Q: What does rev-vdW-DF2 give for the band of the scissor of CH2 bonded to two C (mixed with the antisymmetric deformation of CH3 bonded to O; antisymmetric deformation of CH3 bonded to C; 2 modes per cell) at the reacting site after the step O-H* + Si(nPr)(OMe)3 → O-Si(nPr)(OMe)2* + MeOH on (101)-oriented alpha-cristobalite SiO2 with 4.9 Q3 Si-OH surface sites per nm² (simulation cell of 1.6 nm²) (remark: such values missed their lab check in r2SCAN+rVV10; the product may have lower forms)?
A: The mean harmonic wavenumber weighted by IR intensity is 1442 1/cm.

Q: What does DFT (PBEsol) give for the band of the C-H stretch of CH2 bonded to C and N (mixed with the symmetric C-H stretch of CH3 bonded to N; the lower in wavenumber of 2 such; 2 modes per cell) at the reacting site after the step Hf(NEtMe)4 → Hf(NEtMe)3* + NEtMe* on bare p(2x2) Si(100) slab with buckled Si–Si dimers (simulation cell of 1.2 nm²) (remark: the product may have lower forms)?
A: The mean harmonic wavenumber weighted by IR intensity is 2836 1/cm.

Q: What does rev-vdW-DF2 give for the band of the antisymmetric C-H stretch of CH3 bonded to N (the higher in wavenumber of 2 such; 3 modes per cell) at the reacting site after the step N-H* + Hf(NMe2)4 → N-Hf(NMe2)3* + HNMe2 on AlN(10-10), with one NH2 on each top Al and one H on each top N (0.9 nm² cell) (remark: the product may have lower forms)?
A: The mean harmonic wavenumber weighted by IR intensity is 2957 1/cm.

Q: What does rev-vdW-DF2 give for the band of the antisymmetric N-H stretch of weakly hydrogen-bonded NH2 bonded to Si (2 modes per cell) at the reacting site before the step N-H* + SiMe3Cl → N-SiMe3* + HCl on β-Si3N4(0001) with NH2 and NH coverages of 6.0 and 6.0 nm⁻² (simulation cell of 1.5 nm²) (remark: such values missed their lab check in r2SCAN+rVV10)?
A: The mean harmonic wavenumber weighted by IR intensity is 3491 1/cm.

Task: estimate the r²SCAN+rVV10 result for the band of the twist of CH2 bonded to C and S (mixed with the rock of CH3 bonded to C; the lower in wavenumber of 2 such; one mode per cell) at the reacting site after the step EtSH → SEt* + H* (EtSH dissociates at a bond to H) on bare Co(0001) (0.8 nm² cell) (remark: such values missed their lab check in r2SCAN+rVV10; the product may have lower forms).
Answer: harmonic frequency ω 1003 1/cm and harmonic band position after H → D exchange 743 1/cm

Task: estimate the r2SCAN meta-GGA result for the hydrogen-silicon pair (H(i)–Si(Zr)) in monoclinic zirconium dioxide (charge +1, C1 symmetry, local vibrational mode: the 5th highest of 6, mainly a stretch of O-Si) (remark: its lab check passed, but had no case like this).
Answer: harmonic frequency ω 869 1/cm, harmonic vibrational frequency with silicon-30 substituted for the defect's silicon-28 atom 857 1/cm and harmonic frequency ω with an O atom 1.65 Å away from the defect's Si labeled as ¹⁸O instead of ¹⁶O 850 1/cm

Task: estimate the DFT (PBEsol) result for the band of the up-and-down vibration of H bonded to three Ru (one mode per cell) at the reacting site before the step NMe2* + H* → HNMe2 (earlier: HNMe2 dissociates at a bond to H) on bare ruthenium (0001) substrate (simulation cell of 1.0 nm²) (remark: such values missed their lab check in r2SCAN+rVV10).
Answer: harmonic frequency ω 1122 1/cm

Q: What does HSE06 at r²SCAN's lattice give for C on O's site next to interstitial H in HfO2 (space group Pca21) (charge -1, at a 4-fold site of O, C1 symmetry, local vibrational mode: the 3rd highest of 3) (remark: its lab check passed, but had no case like this; may lie within the host's longitudinal optical band)?
A: The harmonic frequency ω is 804 1/cm.

Q: What does r²SCAN+rVV10 give for the band of the bend of OH bonded to two Al and Mo (2 modes per cell) at the reacting site after the step O-H* + O-MoF5* → (O)2MoF4* + HF (earlier: MoF6 binds at O-H and loses F as HF) on (0001)-oriented α-Al2O3 with a hydroxylated surface (15.3 bridging OH sites/nm²) (simulation cell of 1.4 nm²) (remark: such values missed their lab check in r2SCAN+rVV10; the product may have lower forms; less sure, as it couples to atoms that were held)?
A: The mean harmonic wavenumber weighted by IR intensity is 688 1/cm.

Q: What does rev-vdW-DF2 give for the band of the bend of SiH bonded to three C (mixed with the motion of the slab's own bonds; skeletal bend at C bonded to four Si; the 2nd highest in wavenumber of 3 such; 8 modes per cell) at the reacting site after the step SiH4(g) → SiH3* + H* (at two bonded surface atoms (bare Si and bare C)) on (11-20)-oriented 4H-SiC with hydrogen surface termination outside the reaction site (simulation cell of 1.1 nm²) (remark: the product may have lower forms; less sure, as it couples to atoms that were held)?
A: The mean harmonic wavenumber weighted by IR intensity is 786 1/cm.

Q: What does r2SCAN meta-GGA give for the chlorine-beryllium pair (Cl(O)–Be(Ga)) in monoclinic gallium(III) oxide (charge 0, at a 4-fold site of Ga and a 3-fold site of O, Cs symmetry, local vibrational mode: the highest of 2) (remark: its lab check passed, but had no case like this)?
A: The harmonic frequency ω is 866 1/cm.

Q: What does r²SCAN+rVV10 give for a gain peak (mostly the antisymmetric deformation of CH3 bonded to Si) in the infrared difference spectrum (after less before, reacting groups only, field normal to the surface, 20 cm-1 line width) of the step O-H* + SiMe3(NMe2) → O-SiMe3* + HNMe2 on hydroxylated MgO(111), with 13.1 bridging OH per nm² (simulation cell of 0.9 nm²) (remark: such values missed their lab check in r2SCAN+rVV10; the product may have lower forms)?
A: The harmonic frequency ω is 1485 1/cm.

Task: estimate the r²SCAN+rVV10 result for the band of the As-H stretch of AsH bonded to three Ga (6 modes per cell) on (OH + H)/GaAs(110) at full coverage (one OH atop each surface Ga, one H atop each surface As) (simulation cell of 1.4 nm²).
Answer: mean harmonic wavenumber weighted by IR intensity 2216 1/cm, Morse-corrected vibrational frequency 2137 1/cm and harmonic band position after H → D exchange 1577 1/cm

Q: What does ωB97X-D3(BJ) give for gaseous InOI (name: iodooxoindium)?
A: The harmonic vibrational frequency of mode 1 of 4 (ascending order) is 117 1/cm, the harmonic vibrational frequency of mode 2 of 4 (ascending order) is 119 1/cm, the harmonic vibrational frequency of mode 3 of 4 (ascending order) is 238 1/cm and the harmonic vibrational frequency of mode 4 of 4 (ascending order) is 828 1/cm.

Task: estimate the PBEsol at r²SCAN's lattice result for Ge on Ga's site next to O on N's site in wurtzite GaN (space group P63mc) (charge 0, Cs symmetry, local vibrational mode: the only one, in a phonon gap) (remark: its lab check passed, but had no case like this).
Answer: harmonic frequency ω 340 1/cm

Task: estimate the rev-vdW-DF2 result for the band of the Ge-S stretch of SH bonded to Ge (mixed with the motion of the slab's own bonds; 4 modes per cell) on Ge(100)-(2×1), with one SH and one H on each dimer, and every SH on the same side of the row (1.3 nm² cell).
Answer: mean harmonic wavenumber weighted by IR intensity 362 1/cm

Task: estimate the r2SCAN meta-GGA result for the hydrogen-boron pair (H(i)–B(Si)) in orthorhombic disilicon dinitride oxide (space group #36) (charge 0, C1 symmetry, local vibrational mode: the 2nd highest of 2, in a phonon gap) (remark: its lab check passed, but had no case like this).
Answer: harmonic frequency ω 857 1/cm and harmonic frequency ω with an O atom 0.96 Å away from the defect's H labeled as ¹⁸O instead of ¹⁶O 837 1/cm

Q: What does ωB97X-D3(BJ) give for gaseous IrClBr⁺ (quintet, cation of: bromochloroiridium) (remark: a ground state's spin is unsure)?
A: The harmonic vibrational frequency of mode 1 of 3 (ascending order) is 23 1/cm, the harmonic vibrational frequency of mode 2 of 3 (ascending order) is 320 1/cm and the harmonic vibrational frequency of mode 3 of 3 (ascending order) is 467 1/cm.

Q: What does RPBE at r²SCAN's lattice give for the hydrogen-vacancy pair (H(i)–Va(C)) in cubic diamond (carbon) (charge -1, C3v symmetry, local vibrational mode: the highest of 2, mainly a stretch of C-H)?
A: The harmonic frequency ω is 3031 1/cm.

Task: estimate the r2SCAN meta-GGA result for the vacancy-nitrogen pair (Va(O)–N(O)) in wurtzite zinc oxide (charge -1, Cs symmetry, local vibrational mode: the highest of 3) (remark: its lab check passed, but had no case like this).
Answer: harmonic frequency ω 637 1/cm and localised-mode wavenumber in the harmonic approximation for ¹⁵N rather than ¹⁴N on the defect's N site 619 1/cm

Task: estimate the DFT (PBEsol) result for the band of the symmetric Mo-O stretch of O bonded to Mo (one mode per cell) at the reacting site after the step Si-H* + MoO2Cl2 → Si-MoO2Cl* + HCl on H:Si0.5Ge0.5(100)-2×1 with both atoms of every dimer singly H-terminated (simulation cell of 1.2 nm²) (remark: one random arrangement of the alloy; the product may have lower forms).
Answer: harmonic frequency ω 995 1/cm

Task: estimate the ωB97X-D3(BJ) result for gaseous SeI2 (name: selenium diiodide).
Answer: harmonic vibrational frequency of mode 1 of 3 (ascending order) 80 1/cm, harmonic vibrational frequency of mode 2 of 3 (ascending order) 271 1/cm and harmonic vibrational frequency of mode 3 of 3 (ascending order) 282 1/cm

Q: What does ωB97X-D3(BJ) give for gaseous RhCl2Br⁻ (quartet, anion of: bromodichlororhodium) (remark: a ground state's spin is unsure)?
A: The harmonic vibrational frequency of mode 1 of 6 (ascending order) is 60 1/cm, the harmonic vibrational frequency of mode 2 of 6 (ascending order) is 72 1/cm, the harmonic vibrational frequency of mode 3 of 6 (ascending order) is 77 1/cm, the harmonic vibrational frequency of mode 4 of 6 (ascending order) is 222 1/cm, the harmonic vibrational frequency of mode 5 of 6 (ascending order) is 307 1/cm and the harmonic vibrational frequency of mode 6 of 6 (ascending order) is 321 1/cm.